Calculated properties

## monoclinic HfO2 (space group P21/c), Tc on Hf's site, charge +1, spin 1, about C1 symmetry, nucleus: Tc with 7 O at 1.93 to 2.15 Å, part of the defect and with the most spin
HSE06 results
remark: transition-metal guests' couplings missed their lab check; the orbital term is left out, and may be large
⁹⁹Tc hyperfine A-tensor eigenvalue with the smallest absolute value: -256 MHz
⁹⁹Tc hyperfine A-tensor eigenvalue with the middle absolute value: -337 MHz
largest-magnitude principal value of the ⁹⁹Tc hyperfine tensor: -410 MHz
core-electron part of the hyperfine constant A$_{iso}$(⁹⁹Tc): -83.1 MHz